DFT results

Calculations on In3 Na1 P4 Sr1 (P-43m) with PBE+D3(BJ) (remark: doubtful: it includes the strain energy of another functional's geometry) yield a formation energy per atom of -0.29 eV atom⁻¹. Calculations on Cr2 O8 P2 V1 (P2_1/c) with PBE+U yield a volume per atom of 12.5 Å3/atom. With SevenNet-0 (machine-learned potential), we obtain for Hf2 N7 Ti2 Zr3 (C2/m) (-2% uniaxial strain along [001]) a volume per atom of 11.3 Å3/atom. With r²SCAN, we obtain for HfZr2N3 (Cm) (+2.4% uniaxial strain along [001], other dimensions held) an electronic density of states near the Fermi level (within about 0.4 eV) of 0.255 states/eV per atom, a strain energy Es of 8.774 meV atom⁻¹ and a stress along the uniaxial loading direction (positive for tension) of 9.546 GPa. Calculations on Cd2 Se1 Te1 (P3m1) (+3% biaxial strain in the (0001) plane, other dimensions held) with PET-OMat-S (machine-learned potential) yield a strain energy Es of 15.27 meV atom⁻¹ and an average in-plane stress (tensile positive) of 2.321 GPa. Calculations on Mg4 S1 Se1 Te2 (P4/mmm) with GGA-PBE yield a hole eff. mass (directional harmonic avg.) of 0.501 m_e. Calculations on Ni7AuIn4 (P-6m2) (at 16 GPa) with LDA (VWN) yield an electronic density of states near the Fermi level (within about 0.4 eV) of 0.589 states/eV per atom. With PET-OMAD-S (machine-learned potential), we obtain for B2 Si1 Ta3 (P-3m1) a single-crystal elastic constant C44 of 82.52 GPa. Calculations on a sheet of NbTe2 with GGA-PBEsol yield an electronic density of states near the Fermi level (within about 0.2 eV) of 0.746 states/eV per atom. With GGA-PBEsol, we obtain for Mo1 Nb1 W2 (P2/m) (+1% biaxial strain in the (001) plane) a calculated energy gap of 0.00 eV. Calculations on Br1 F1 Mg1 (P6_3/mmc) (+2.4% uniaxial strain along [1-100], other dimensions held) with CHGNet 0.3.0 (machine-learned potential) yield a strain energy Es of 2.011 meV atom⁻¹ and a stress along the uniaxial loading direction (positive for tension) of 1.086 GPa. Calculations on O6 Pb3 Se1 (Cmcm) with HSE06@PBE yield a calculated energy gap of 3.24 eV. With SevenNet-l3i5 (machine-learned potential), we obtain for As4 Nb2 P3 Sb1 Ta2 (Cm) (-0.5% biaxial strain in the (010) plane) a volume per atom of 17.9 Å3/atom. Calculations on B2 N1 P1 (R3m) with optB88-vdW yield a lowest q = 0 optical phonon frequency ν_opt (minus sign if imaginary) of 307.9 cm-1. With rev-vdW-DF2, we obtain for C2 Hf1 Ta1 (Pm) an electronic density of states near the Fermi level (within about 0.4 eV) of 0.255 states/eV per atom. Calculations on Ga1 N4 Sc1 Y2 (R-3m) (-1.5% uniaxial strain along [1-100]) with r²SCAN yield a hole eff. mass (directional harmonic avg.) of 0.605 m_e, a strain energy Es of 1.880 meV atom⁻¹ and a stress along the uniaxial loading direction (positive for tension) of -3.060 GPa.